{"formula": "diamond cubic Si", "sg": "Fd-3m", "case": "interstitial Ta, charge 0, spin 1/2, about C3v symmetry, nucleus: Si with 4 Si at 2.34 to 2.35 Å, 4.53 Å from the atom with the most spin, mean of 3 alike", "xc": "HSE06 hybrid DFT", "remark": "sensitive to the k-mesh; the isotropic part lacks core polarization", "isotropic hyperfine interaction with the ²⁹Si nucleus [MHz]": -16.6, "anisotropic ²⁹Si hyperfine constant b (A∥ = a + 2b) [MHz]": -0.58}